Simulation summary

rVV10 run on tetragonal SnBaO2 [P4mm, No. 99], with the lattice vectors of PbSnO2 finished: lowest optical-branch frequency at the BZ center (negative for an imaginary mode) = 119.5 cm^-1
DFT-LDA run on rhombohedral GeBi2S4 [R-3m, No. 166] (remark: doubtful: it relaxed to a cell whose proportions differ from the given one's by over 8%) finished: lowest optical-branch frequency at the BZ center (negative for an imaginary mode) = 25.43 cm^-1
DFT (PBEsol) run on orthorhombic ordered Sc0.75Al0.25N [Cmmm, No. 65], +1% axial strain in the [001] direction finished: lowest optical-branch frequency at the BZ center (negative for an imaginary mode) = 179.3 cm^-1
DFT-LDA run on 1T-SnSe2 [P-3m1], at 4 GPa finished: lowest optical-branch frequency at the BZ center (negative for an imaginary mode) = 149.3 cm^-1
PET-OMat-S (machine-learned potential) run on monoclinic NbTi2HfN4 [P2/m, No. 10] finished: lowest optical-branch frequency at the BZ center (negative for an imaginary mode) = 36.28 cm^-1
DFT (PBE) run on NiAs-type BiRh (remark: doubtful: differences from other cells or methods may come from unequal k-meshes, smearings or other settings) finished: lowest optical-branch frequency at the BZ center (negative for an imaginary mode) = 94.33 cm^-1
PET-OMat-S+D3(BJ) (machine-learned potential) run on monoclinic ordered AlSe0.75S0.25 [Cm, No. 8] finished: lowest optical-branch frequency at the BZ center (negative for an imaginary mode) = 48.76 cm^-1
PET-OMat-S+D3(BJ) (machine-learned potential) run on monoclinic Ga8Te2Se3S3 [Cm, No. 8] finished: lowest optical-branch frequency at the BZ center (negative for an imaginary mode) = 40.93 cm^-1
MACE-MPA-0 (machine-learned potential) run on tetragonal Ca3O2Se [I4/mmm, No. 139] finished: lowest optical-branch frequency at the BZ center (negative for an imaginary mode) = -104.3 cm^-1
DFT (PBEsol) run on tetragonal perovskite barium titanate, biaxially strained by -1.5% in the (001) plane finished: lowest optical-branch frequency at the BZ center (negative for an imaginary mode) = 138.3 cm^-1, mean electronic dielectric constant ε_∞ = 6.085, long-wavelength refractive index n_∞ averaged over polarisation directions = 2.467, Δn (n_e − n_o) = -0.181 [measured: unstrained BaTiO3 (P4mm): electronic permittivity = 5.76 (approximate, square of visible refractive index 2.4), refractive index = 2.4 (average), size of the birefringence = 0.064 (single crystal, at 600 nm)]
PET-MAD-S 1.6+D3(BJ) (machine-learned potential) run on rhombohedral YSbI6 [R3, No. 146] finished: lowest optical-branch frequency at the BZ center (negative for an imaginary mode) = 37.59 cm^-1
SevenNet-l3i5 (machine-learned potential) run on B2 ruthenium aluminide [Pm-3m, No. 221], +1.2% axial strain in the [001] direction finished: lowest optical-branch frequency at the BZ center (negative for an imaginary mode) = 231.8 cm^-1
PBE+D3(BJ) run on 2H-lead iodide [P-3m1, No. 164], (0001) biaxial strain, ε_∥ = -2.25%, ε_⊥ = 0 finished: lowest optical-branch frequency at the BZ center (negative for an imaginary mode) = 66.00 cm^-1, mean electronic dielectric constant ε_∞ = 6.643, long-wavelength refractive index n_∞ averaged over polarisation directions = 2.577 [measured: unstrained PbI2 (2H, P-3m1): electronic permittivity = 6.1 (in the basal plane); unstrained PbI2 (P-3m1): refractive index = 2.7]
PBE+D3 run on tetragonal PbNa [P4/mmm, No. 123] finished: lowest optical-branch frequency at the BZ center (negative for an imaginary mode) = 105.9 cm^-1
PET-OMat-S (machine-learned potential) run on tetragonal Co2RuNb [P4/mmm, No. 123] finished: lowest optical-branch frequency at the BZ center (negative for an imaginary mode) = 153.7 cm^-1
DFT (PBE) run on fluorite-type zirconium dihydride finished: lowest optical-branch frequency at the BZ center (negative for an imaginary mode) = 1047 cm^-1
MACE-MPA-0 (machine-learned potential) run on tetragonal Al2BiLuO6 [P4/mmm, No. 123] finished: lowest optical-branch frequency at the BZ center (negative for an imaginary mode) = -158.9 cm^-1
PET-OMat-S+D3(BJ) (machine-learned potential) run on tetragonal ordered Sb0.5As2.5Ga2 [I-4, No. 82] finished: lowest optical-branch frequency at the BZ center (negative for an imaginary mode) = 61.12 cm^-1
SevenNet-0 (machine-learned potential) run on hexagonal HfSiC2 [P6_3mc, No. 186] finished: lowest optical-branch frequency at the BZ center (negative for an imaginary mode) = 62.99 cm^-1
DFT (PBEsol) run on SiGe [Ama2], +2% uniaxial strain along [010], other dimensions held finished: lowest optical-branch frequency at the BZ center (negative for an imaginary mode) = 66.62 cm^-1
MACE-MPA-0 (machine-learned potential) run on KNaGa2Te4 [I422], +2% uniaxial strain along [110], other dimensions held finished: lowest optical-branch frequency at the BZ center (negative for an imaginary mode) = 25.55 cm^-1
PET-OMat-S (machine-learned potential) run on half-Heusler CoZrAs finished: lowest optical-branch frequency at the BZ center (negative for an imaginary mode) = 210.0 cm^-1
MACE-MPA-0 (machine-learned potential) run on AsNbO4 [P-4m2] finished: lowest optical-branch frequency at the BZ center (negative for an imaginary mode) = -158.9 cm^-1
DFT (PBEsol) run on zinc-blende cadmium sulfide, -2% axial strain in the [001] direction finished: lowest optical-branch frequency at the BZ center (negative for an imaginary mode) = 231.7 cm^-1
MACE-MPA-0 (machine-learned potential) run on ScZnAlC2 [P-4m2] finished: lowest optical-branch frequency at the BZ center (negative for an imaginary mode) = 71.28 cm^-1
PET-OMat-S (machine-learned potential) run on L21 AlPd2Mn finished: lowest optical-branch frequency at the BZ center (negative for an imaginary mode) = 112.7 cm^-1
DFT (PBEsol) run on tetragonal TeSe3 [P4/mmm, No. 123], +1.6% strain along the [001] axis, no transverse cell relaxation finished: lowest optical-branch frequency at the BZ center (negative for an imaginary mode) = 58.76 cm^-1
PET-OMat-S (machine-learned potential) run on B2 iron rhodium, biaxially strained by -3% in the (001) plane finished: lowest optical-branch frequency at the BZ center (negative for an imaginary mode) = 191.3 cm^-1
DFT-LDA run on ZrS2, sheet, +1.2% uniaxial strain in its plane, at right angles to a shortest lattice vector finished: lowest optical-branch frequency at the BZ center (negative for an imaginary mode) = 158.0 cm^-1
SevenNet-l3i5 (machine-learned potential) run on rhombohedral ordered RuGe0.25Sn0.75 [R3, No. 146] finished: lowest optical-branch frequency at the BZ center (negative for an imaginary mode) = 79.98 cm^-1
DFT-LDA run on tetragonal Hg2CdMg2Se5 [I-4m2, No. 119] finished: lowest optical-branch frequency at the BZ center (negative for an imaginary mode) = 22.41 cm^-1
DFT (PBE) run on tetragonal InHF2 [P4/mmm, No. 123], biaxially strained by +1.5% in the (001) plane finished: lowest optical-branch frequency at the BZ center (negative for an imaginary mode) = 85.20 cm^-1, mean electronic dielectric constant ε_∞ = 2.825